| Formula | Case | Theory | Remark | Result |
|---|---|---|---|---|
| 2H-MoTe2 (P63/mmc) with O on 6.25% of the Te sites (1.6×10²¹ cm⁻³) | bulk layered crystal, periodic array of neutral dopants, at the undoped r2SCAN+rVV10 lattice, no spin-orbit coupling | HSE06 on r²SCAN+rVV10 geometries | not checked against measurements | shift on doping of the lowest level into which the valence band edge splits -0.479 eV; spectral weight of the lowest level into which the valence band edge splits 26 %; shift on doping of the second-lowest level into which the valence band edge splits 0.326 eV; spectral weight of the second-lowest level into which the valence band edge splits 62 % |
| Ge (Fd-3m) with Zn on 1.56% of the Ge sites (6.8×10²⁰ cm⁻³) | periodic array of neutral dopants, at the undoped r2SCAN lattice, no spin-orbit coupling, conduction band edge taken at L | HSE06 on r²SCAN geometries | not checked against measurements | shift on doping of the lowest level into which the valence band edge splits -0.811 eV; spectral weight of the lowest level into which the valence band edge splits 8 %; shift on doping of the second-lowest level into which the valence band edge splits 0.244 eV; spectral weight of the second-lowest level into which the valence band edge splits 90 % |
| 4H-SiC (P63mc) with a substitutional V concentration of 1.3×10²¹/cm³ (2.78% of C lattice sites) | periodic array of neutral dopants, site beside 4 Si (hexagonal), at the undoped r2SCAN lattice, site symmetry m, no spin-orbit coupling | TASK on r²SCAN geometries | not checked against measurements; another form is close in energy, and other methods may prefer it | shift on doping of the lowest level into which the valence band edge splits (majority spin) -0.155 eV; spectral weight of the lowest level into which the valence band edge splits (majority spin) 41 %; shift on doping of the second-lowest level into which the valence band edge splits (majority spin) -0.112 eV; spectral weight of the second-lowest level into which the valence band edge splits (majority spin) 41 % |
| beta-Ga$_2$O$_3$ (C2/m) containing 3.2×10²¹ selenium atoms per cubic centimeter in place of 5.56% of its oxygen atoms | periodic array of neutral dopants, site beside 3 Ga (1 of them tetrahedral), at the undoped r2SCAN lattice, no spin-orbit coupling | r2SCAN meta-GGA | not checked against measurements; the valence band edge is ill-defined | shift on doping of the lowest level into which the valence band edge splits -0.219 eV; spectral weight of the lowest level into which the valence band edge splits 57 %; shift on doping of the second-lowest level into which the valence band edge splits 0.997 eV; spectral weight of the second-lowest level into which the valence band edge splits 26 % |
| 4H-SiC (P63mc) with a substitutional Tl concentration of 3.0×10²¹/cm³ (6.25% of C lattice sites) | periodic array of neutral dopants, site beside 4 Si (hexagonal), at the undoped r2SCAN lattice, site symmetry 3m, no spin-orbit coupling | LAK on r²SCAN geometries | not checked against measurements; the structure may be peculiar to so small a cell; another form is close in energy, and other methods may prefer it | shift on doping of the lowest level into which the valence band edge splits -0.304 eV; spectral weight of the lowest level into which the valence band edge splits 71 %; shift on doping of the second-lowest level into which the valence band edge splits 3.961 eV; spectral weight of the second-lowest level into which the valence band edge splits 11 % |
| 2H-MoS2 (P63/mmc) with Fe on 4.17% of the Mo sites (7.7×10²⁰ cm⁻³) | bulk layered crystal, periodic array of neutral dopants, at the undoped r2SCAN+rVV10 lattice, site symmetry mm2, no spin-orbit coupling | LAK on r²SCAN+rVV10 geometries | not checked against measurements; another form is close in energy, and other methods may prefer it | shift on doping of the lowest level into which the valence band edge splits (majority spin) -0.460 eV; spectral weight of the lowest level into which the valence band edge splits (majority spin) 16 %; shift on doping of the second-lowest level into which the valence band edge splits (majority spin) 0.005 eV; spectral weight of the second-lowest level into which the valence band edge splits (majority spin) 72 %; shift on doping of the third-lowest level into which the valence band edge splits (majority spin) 0.412 eV; spectral weight of the third-lowest level into which the valence band edge splits (majority spin) 8 % |
| ZnO:Nb (P6_3mc, N_Nb = 5.9×10²⁰ cm⁻³, substitutional on 1.39% of the Zn sublattice) | periodic array of neutral dopants, at the undoped r2SCAN lattice, site symmetry m, no spin-orbit coupling | TASK on r²SCAN geometries | not checked against measurements; another form is close in energy, and other methods may prefer it | shift on doping of the lowest level into which the valence band edge splits (majority spin) -0.293 eV; spectral weight of the lowest level into which the valence band edge splits (majority spin) 13 %; shift on doping of the second-lowest level into which the valence band edge splits (majority spin) 0.031 eV; spectral weight of the second-lowest level into which the valence band edge splits (majority spin) 79 % |
| GaN:Cl (P6_3mc, N_Cl = 6.1×10²⁰ cm⁻³, substitutional on 1.39% of the N sublattice) | periodic array of neutral dopants, at the undoped r2SCAN lattice, no spin-orbit coupling | TASK on r²SCAN geometries | not checked against measurements | shift on doping of the lowest level into which the valence band edge splits -0.399 eV; spectral weight of the lowest level into which the valence band edge splits 11 %; shift on doping of the second-lowest level into which the valence band edge splits -0.007 eV; spectral weight of the second-lowest level into which the valence band edge splits 86 % |
| Ru-doped 2H-WSe$_2$ (P63/mmc) with 4.17% of W sites substituted (6.7×10²⁰ cm⁻³) | bulk layered crystal, periodic array of neutral dopants, at the undoped r2SCAN+rVV10 lattice, site symmetry mm2, no spin-orbit coupling | r²SCAN on r²SCAN+rVV10 geometries | not checked against measurements; another form is close in energy, and other methods may prefer it | shift on doping of the lowest level into which the valence band edge splits -0.102 eV; spectral weight of the lowest level into which the valence band edge splits 82 %; shift on doping of the second-lowest level into which the valence band edge splits 0.321 eV; spectral weight of the second-lowest level into which the valence band edge splits 12 % |
| ZnO:Ti (P6_3mc, N_Ti = 5.9×10²⁰ cm⁻³, substitutional on 1.39% of the Zn sublattice) | periodic array of neutral dopants, at the undoped r2SCAN lattice, no spin-orbit coupling | LAK on r²SCAN geometries | not checked against measurements | shift on doping of the lowest level into which the valence band edge splits -0.307 eV; spectral weight of the lowest level into which the valence band edge splits 18 %; shift on doping of the second-lowest level into which the valence band edge splits 0.059 eV; spectral weight of the second-lowest level into which the valence band edge splits 73 % |
| GaAs (F-43m) with F on 6.25% of the As sites (1.4×10²¹ cm⁻³) | periodic array of neutral dopants, at the undoped r2SCAN lattice, site symmetry mm2, no spin-orbit coupling | TASK on r²SCAN geometries | not checked against measurements; the host is distorted throughout the cell | shift on doping of the lowest level into which the valence band edge splits -0.301 eV; spectral weight of the lowest level into which the valence band edge splits 48 %; shift on doping of the second-lowest level into which the valence band edge splits 0.048 eV; spectral weight of the second-lowest level into which the valence band edge splits 28 % |
| GaAlAs2 (P-4m2) with Cd on 6.25% of the Al sites (6.8×10²⁰ cm⁻³) | ordered alloy, periodic array of neutral dopants, at the undoped r2SCAN lattice, no spin-orbit coupling | LAK on r²SCAN geometries | not checked against measurements | shift on doping of the lowest level into which the valence band edge splits -0.565 eV; spectral weight of the lowest level into which the valence band edge splits 10 %; shift on doping of the second-lowest level into which the valence band edge splits 0.133 eV; spectral weight of the second-lowest level into which the valence band edge splits 88 % |
| thallium-doped Si$_3$Ge (P-4m2) containing 3.8×10²⁰ cm⁻³ of substitutional Tl_Ge (3.12% of that sublattice) | ordered alloy, periodic array of neutral dopants, at the undoped r2SCAN lattice, no spin-orbit coupling | TASK on r²SCAN geometries | not checked against measurements | shift on doping of the lowest level into which the valence band edge splits -0.426 eV; spectral weight of the lowest level into which the valence band edge splits 19 %; shift on doping of the second-lowest level into which the valence band edge splits 0.169 eV; spectral weight of the second-lowest level into which the valence band edge splits 80 % |